Calculated properties

| compound | symmetry | system | theory | result |
|---|---|---|---|---|
| MgTa2Zr | P4mm | constrained to the MgHf2Zr lattice | DFT-PBEsol | in-plane ρλ product 9.358 10⁻¹⁶ Ω m²; ρ0λ along c 30.21 10⁻¹⁶ Ω m² |
| MgZr4Zn | P4/mmm | - | DFT-PBEsol | in-plane ρλ product 11.80 10⁻¹⁶ Ω m²; ρ0λ along c 20.98 10⁻¹⁶ Ω m²; VRH Poisson's ratio 0.366; aggregate compressional wave velocity VP 3.817 km/s; isotropic aggregate VS 1.755 km/s; Debye temperature from elastic constants 213.4 K |